Computed values

* Hf<sub>4</sub>PdAl (I422): mBEEF volume 19.2 Å³ per atom
* ZnGa<sub>2</sub>O<sub>4</sub> (Imma): DFT-r2SCAN (remark: doubtful) hole mass (harmonic mean over directions) 1.741 m_e